transition state for diffusion of N into the ferromagnetic Ni(111) surface, most weakly bound N adatom at a coverage of 4.2 atoms/nm² (2 per cell), the rest remaining adsorbed, between its most stable surface site and its most stable subsurface site within 2.15 Å of the surface | rev-vdW-DF2 (remark: the saddle leads to a state with another adatom moved) | N local-mode frequency, lower of two normal to the migration path, host frozen 422 cm^-1 | higher of the two N vibrational frequencies perpendicular to the path (host atoms fixed) 687 cm^-1
atomic nitrogen incorporated interstitially just below the Si-terminated (011) facet of IrSi, lattice parameters b < a < c, adsorbed N at 5.1 atoms/nm² (4 per cell), the weakest-bound one placed in its lowest-energy site 2.15 to 4.3 Å deep, others left on the surface | rev-vdW-DF2 (remark: the layer reconstructs the surface, and other reconstructions may be lower; a whole plane shifted sideways, so it may depend on the slab's size) | frozen-host frequency of the lowest-lying of the three vibrational modes of the nitrogen atom 488 cm^-1 | vibrational wavenumber of N in the frozen host (intermediate mode of three) 601 cm^-1 | highest of the three vibrational frequencies of N (host atoms fixed) 722 cm^-1
excess nitrogen atom in a-W$_4$N, in one cell, at the highest saddle of the easiest endless path, with nearby atoms W 1.97, W 1.98, W 2.11, W 2.12 Å away | r2SCAN (remark: a learned potential made the glass; no mode is imaginary here, as the unstable one also moves the host) | N vib. freq. (lowest of 3, fixed host) 162 cm^-1 | frequency of the second-lowest of the three nitrogen vibrational modes with the host held fixed 390 cm^-1 | highest of the three N vibrational frequencies with host atoms fixed 693 cm^-1
atomic N on the stepped Mo(321) surface, the most weakly bound atom of an adsorbed layer of 10.8 N atoms/nm² (6 per cell), with the others left on the surface, most stable site | rev-vdW-DF2 | frozen-host frequency of the lowest-lying of the three vibrational modes of the nitrogen atom 380 cm^-1 | vibrational wavenumber of N in the frozen host (intermediate mode of three) 507 cm^-1 | highest of the three vibrational frequencies of N (host atoms fixed) 719 cm^-1
atomic nitrogen occupying a subsurface interstice of cobalt/silicon-terminated CoSi(100), least strongly bound atom of the N adlayer (5.1 nm⁻², 4 per cell), lowest-energy site at a depth of 2.15 to 4.3 Å, other adatoms remaining on the surface | rev-vdW-DF2 | frozen-host frequency of the lowest-lying of the three vibrational modes of the nitrogen atom 439 cm^-1 | vibrational wavenumber of N in the frozen host (intermediate mode of three) 629 cm^-1 | highest of the three vibrational frequencies of N (host atoms fixed) 844 cm^-1
subsurface interstitial N under the Al-terminated NiAl(100) surface, the most weakly bound atom of an adsorbed layer of 10.6 N atoms/nm² (7 per cell), with the others left on the surface, most stable site up to 2.15 Å deep | rev-vdW-DF2 (remark: metastable, as a structure with another adatom moved lies lower) | frozen-host frequency of the lowest-lying of the three vibrational modes of the nitrogen atom 378 cm^-1 | vibrational wavenumber of N in the frozen host (intermediate mode of three) 399 cm^-1 | highest of the three vibrational frequencies of N (host atoms fixed) 786 cm^-1